Calculated properties

r²SCAN+SOC predicts that Sn3PbSe3S (space group P4/mmm, no. 123) (remark: doubtful: the cell and its end members may not have kept one structure) has an energy of mixing from Sn3PbSe4 and Sn3PbS4 in the Pm-3m structure of 8.041 meV/atom.